trigonal La2 Na1 S3 (space group P3̄m1), (011̄2) facet / r2SCAN meta-GGA / surface energy 0.51 J/m²
BaSrBiInS5 (space group Cmc21), (061) surface / r²SCAN+rVV10 (remark: may be polar) / surface energy 0.72 J/m²
trigonal C2 N4 O6 Te1 Y6 (space group P3̄m1), interstitial hydrogen atom (Hᵢ) / r²SCAN, against HSE06's band edges / formation energy of interstitial H⁺ at the valence-band top 1.87 eV
monoclinic Ir1 Ru3 Te8 (space group P2/m) / r2SCAN meta-GGA / net magnetic moment 0.00 μB per atom
tetragonal As1 Mo7 O32 Pb8 (space group P4̄) / r2SCAN meta-GGA / net magnetic moment 0.00 μB per atom
monoclinic Li1 Mo4 Nd2 O16 Rb1 (space group C2/c), oxygen-site fluorine (F(O)) / the study of a defect in HSE06 (on r²SCAN's structures) (remark: 4f levels left out) / defect's deepest level by HSE06, from the nearer band edge 1.50 eV / dopant donor level below the conduction-band bottom, by HSE06 1.50 eV
monoclinic K2 La1 N1 O11 Th5 (space group Cm) / HSE06 hybrid DFT / net magnetic moment 0.00 μB per atom
triclinic N5 Ti4 (space group P1̄), (001) facet / r2SCAN meta-GGA / surface energy 1.32 J/m²
triclinic Na1 S3 Tl1 (space group P1̄) / r²SCAN+rVV10 / volume 24.2 Å³ per atom
triclinic Mg1 Nb6 O24 Sc5 (space group P1) / r2SCAN meta-GGA / shear modulus 68 GPa / Young's modulus 178 GPa
ZnZrSn5O13 (space group C2/m), (201) surface / r2SCAN meta-GGA / surface energy 1.44 J/m²
orthorhombic Cd1 Ni1 (space group Cmcm), face: (0 1 0) / r2SCAN meta-GGA (remark: on (010)) / potential of zero charge in r2SCAN -0.54 V / double layer's capacitance in r2SCAN 17.4 μF/cm²